When an N atom (in C6H19AlN3; bonded to H, 2 C and Al; donating an H bond to O) of reacted Al(NMe2)3 (turned into C6H19AlN3 (with H from the slab, on O)) on α-cristobalite SiO₂(101) with 4.9 Q³ silanols/nm² (coverage 0.61 × 10¹⁴ cm⁻²) is calculated with PBEsol ΔSCF on r²SCAN+rVV10 geometries (remark: its lab check passed, but had no case like this; other products may be lower), the BE(N 1s) relative to E_vac of the surface prior to adsorption (single-line experimental calibration) is 406.40 eV.